Computed values

HfMoMnCo$_{3}$Zn$_{2}$ in Pmm2 by r2SCAN => E$_{f}$ -0.07 eV/atom
Pa2InSb in I4/mmm by r2SCAN => E$_{f}$ -0.28 eV/atom
SrSc$_{2}$O$_{2}$ in P1, no spin by r2SCAN => E$_{f}$ -2.48 eV/atom
P3O6F3 in R3m by r2SCAN+rVV10 => E$_{f}$ -2.33 eV/atom
ZnBe$_{2}$Se$_{3}$ in Pna2$_{1}$ by r2SCAN+rVV10 => E$_{f}$ -0.89 eV/atom
Fr2Te in P63/mmc by r2SCAN+rVV10 => E$_{f}$ -1.17 eV/atom
FeTe in I-4m2 by r2SCAN => E$_{f}$ 0.05 eV/atom
CuCF$_{6}$ in I4/mcm by r2SCAN+rVV10 => E$_{f}$ -1.85 eV/atom
monoclinic CoGaNbO₆ in P2/c, #13 by r2SCAN+U => E$_{f}$ -2.03 eV/atom
Ru$_{2}$VO$_{5}$ in Cc by r2SCAN+U => E$_{f}$ -1.56 eV/atom
Al2TeS5 in P-1 by r2SCAN+rVV10 => E$_{f}$ -0.72 eV/atom
Ni$_{2}$ZrS$_{4}$ in Cmmm by r2SCAN+rVV10 => E$_{f}$ -0.94 eV/atom
Gd$_{4}$O$_{5}$ in P-3m1 by r2SCAN => E$_{f}$ -3.41 eV/atom
Cd5TeSe4 in Imm2 by r2SCAN+rVV10 => E$_{f}$ -0.68 eV/atom
Mo$_{2}$MnAlGe$_{5}$ in C2 by PBEsol => E$_{f}$ -0.18 eV/atom
Ca$_{3}$Zn$_{2}$O$_{5}$ in Pmn2$_{1}$ by r2SCAN => E$_{f}$ -2.55 eV/atom
MgAl$_{2}$TiO$_{6}$ in P2$_{1}$/c by r2SCAN => E$_{f}$ -3.23 eV/atom
Ni5Rh6Be5 in P4/mmm by r2SCAN => E$_{f}$ -0.35 eV/atom
Si$_{2}$BAs in P-42c by r2SCAN => E$_{f}$ -0.09 eV/atom
Cu6Zn9Te2 in P-4m2 by r2SCAN+rVV10 => E$_{f}$ -0.08 eV/atom
LaAs in Cmcm by r2SCAN => E$_{f}$ -1.63 eV/atom; vs expt.: LaAs (NaCl structure, Fm-3m): formation enthalpy -73 kcal/mol, or -1.58 eV/atom
LaFeGa$_{2}$Al$_{4}$ in P4/mmm by PBEsol => E$_{f}$ -0.41 eV/atom
Sr$_{2}$YSnN$_{3}$ in I-42m by r2SCAN => E$_{f}$ -0.94 eV/atom
trigonal BaYO(BO₃) in P3₁21, #152 by r2SCAN => E$_{f}$ -3.31 eV/atom